DFT results

| Formula | Space group | Case | Theory | Average volume per atom [Å³ per atom] |
|---|---|---|---|---|
| BaFe$_2$PAs | I4mm | uniaxial strain ε = -1.5% along [100] | DFT-HSE06 | 18.1 |